Simulation summary

reaction MoH2Cp2* → MoH2(Cp)* + (Cp)* on Mo(110) precovered with 1.1 (Cp) per nm², surface cell area 1.75 nm² by rev-vdW-DF2 (remark: the barrier may be far too high, as the path may not begin at the reactant's lowest pose) → breaking Mo-C bond distance at the TS 2.90 Å, abs(ν_imag) at the TS, rigid slab 128 1/cm, q_ads(TS), net Bader charge -1.61 e, ZPVE correction to the forward barrier height 0.02 eV